First-principles data

[r²SCAN+U+rVV10] V(OH)3 (space group Cc): net magnetic moment μ = 0.29 μB/atom
[r²SCAN] PdZrB (space group F4̄3m, No. 216): net magnetic moment μ = 0.00 μB/atom
[r²SCAN] Sn₂Pt₂Pa (space group P2₁/m, No. 11): net magnetic moment μ = 0.00 μB/atom
[r²SCAN] YPtBi (space group F-43m): net magnetic moment μ = 0.00 μB/atom